We ran r2SCAN on Sc5IrCu4 in P4/mmm and found that its wavelength of the reflectance dip is 460 nm and its R at the reflectance dip is 30 %.
We ran r2SCAN on the Ca-Y-Pt compound CaYPt in Pnma and found that its wavelength of the reflectance dip is 410 nm and its R at the reflectance dip is 25 %.
When the Ca-Ir-Sn compound CaIrSn in P4/nmm is calculated with r²SCAN+rVV10, the wavelength of the reflectance dip is 440 nm and the R at the reflectance dip is 38 %.
We ran r²SCAN+rVV10 on Ag2MgGaTe4 in I-4 and found that its wavelength of the reflectance dip is 430 nm and its R at the reflectance dip is 21 %.
We ran r2SCAN on the Zr-Ti-Al compound Zr2TiAl3 in P63/mmc and found that its wavelength of the reflectance dip is 580 nm and its R at the reflectance dip is 50 %.
We ran r2SCAN on V6MoIr in Amm2 and found that its wavelength of the reflectance dip is 460 nm and its R at the reflectance dip is 55 %.
When ScRuGa5 in P4/mmm is calculated with r2SCAN, the wavelength of the reflectance dip is 440 nm and the R at the reflectance dip is 49 %.
When the La-In compound La2In3 in Fdd2 is calculated with r2SCAN, the wavelength of the reflectance dip is 400 nm and the R at the reflectance dip is 44 %.
We ran r2SCAN on the Sm-Mn-Ga compound Sm2MnGa6 in Fm-3m and found that its wavelength of the reflectance dip is 440 nm and its R at the reflectance dip is 53 %.
We ran r2SCAN on the Sc-Pd-Cd compound Sc3Pd4Cd in R-3m and found that its wavelength of the reflectance dip is 440 nm and its R at the reflectance dip is 27 %.
We ran r2SCAN on β-MgPd3 in Pm-3m and found that its wavelength of the reflectance dip is 490 nm and its R at the reflectance dip is 56 %.
When the Sc-Ru-Sn compound ScRu2Sn in Fm-3m is calculated with r2SCAN, the wavelength of the reflectance dip is 480 nm and the R at the reflectance dip is 31 %.
When TaNbSi4 (tantalum niobium silicide) in C2/m is calculated with r2SCAN, the wavelength of the reflectance dip is 700 nm and the R at the reflectance dip is 45 %.
We ran r2SCAN on InNb4O5F in P4/mmm and found that its wavelength of the reflectance dip is 470 nm and its R at the reflectance dip is 25 %.
We ran r2SCAN on Mg3AuAl3Si2 in P-62m and found that its wavelength of the reflectance dip is 510 nm and its R at the reflectance dip is 54 %.
When BaNiCuGe2 (barium nickel copper germanide) in I-4m2 is calculated with r2SCAN, the wavelength of the reflectance dip is 510 nm and the R at the reflectance dip is 38 %.
We ran r2SCAN on the Pt-Cu-Ga compound Pt2CuGa3 in R-3c and found that its wavelength of the reflectance dip is 420 nm and its R at the reflectance dip is 47 %.
We ran r2SCAN on the Mg-Pd-Al compound MgPdAl in Pnma and found that its wavelength of the reflectance dip is 420 nm and its R at the reflectance dip is 43 %.
We ran r2SCAN on MnCuSb in F-43m and found that its wavelength of the reflectance dip is 580 nm and its R at the reflectance dip is 47 %.
When the Mn-V-Ga compound Mn2VGa in Fm-3m is calculated with r2SCAN, the wavelength of the reflectance dip is 520 nm and the R at the reflectance dip is 46 %.
When Ca3Ni2Si7 (calcium nickel silicide) in Cmmm is calculated with r2SCAN, the wavelength of the reflectance dip is 500 nm and the R at the reflectance dip is 47 %.
We ran r2SCAN on the Sc-Rh-Pd compound Sc4Rh3Pd in R-3m and found that its wavelength of the reflectance dip is 430 nm and its R at the reflectance dip is 28 %.
We ran r2SCAN on the Pd-Zn-In compound PdZnIn in I4/mmm and found that its wavelength of the reflectance dip is 460 nm and its R at the reflectance dip is 46 %.
When the Sc-Pd-Pt-Cu compound ScPdPtCu in F-43m is calculated with r2SCAN, the wavelength of the reflectance dip is 400 nm and the R at the reflectance dip is 43 %.
When BaAg2GaS4 in I222 is calculated with r2SCAN, the wavelength of the reflectance dip is 540 nm and the R at the reflectance dip is 13 %.
We ran r2SCAN on the W-Cr-Ir compound WCrIr6 in P-6m2 and found that its wavelength of the reflectance dip is 690 nm and its R at the reflectance dip is 57 %.
We ran r2SCAN on the Ca-Mg-Ag compound CaMg2Ag in Cmcm and found that its wavelength of the reflectance dip is 580 nm and its R at the reflectance dip is 63 %.
When the Ta-Rh-Au compound Ta6RhAu in Pm-3 is calculated with r2SCAN, the wavelength of the reflectance dip is 650 nm and the R at the reflectance dip is 63 %.
We ran r2SCAN on the Mg-Au-Zn-Ga compound MgAu4Zn2Ga in R-3m and found that its wavelength of the reflectance dip is 600 nm and its R at the reflectance dip is 75 %.
We ran r2SCAN on CuNiCoS4 in Imma and found that its wavelength of the reflectance dip is 690 nm and its R at the reflectance dip is 43 %.
When the Sc-Rh-Cu compound ScRhCu4 in F-43m is calculated with r2SCAN, the wavelength of the reflectance dip is 650 nm and the R at the reflectance dip is 48 %.
When Sr3Fe2ScO9 (strontium iron scandium oxide) in P-3m1 is calculated with r²SCAN+U, the wavelength of the reflectance dip is 550 nm and the R at the reflectance dip is 18 %.